hexagonal wurtzite Al₀.₆₇Sc₀.₃₃N with a cation-site Si fraction of 4.17% and an anion-site C fraction of 4.17%, fully relaxed Al₃₀Sc₁₆Si₂C₂N₄₆ supercell, one special quasi-random structure by HSE06 on r²SCAN+rVV10 geometries (remark: this method missed its lab check) => calculated band gap (counting any defect levels) 3.34 eV
Cu monomer at an A step (square microfacet) on Hf(0001) by transition-state theory on PBEsol (remark: the same calculation in r2SCAN+rVV10 missed its lab check on barriers; only a scale, as the barrier is under 3 kT) => single-path rate of terrace migration by hopping at 400 °C 1.4e+11 s⁻¹